Computed values

- TaCrC<sub>2</sub> (R-3m): MACE-MPA-0 (machine-learned potential) (remark: without LO-TO splitting) highest zone-center phonon frequency 600 cm-1
- AlGaNP (P3m1): PET-MAD-S 1.6 (machine-learned potential) (remark: without LO-TO splitting) highest zone-center phonon frequency 701 cm-1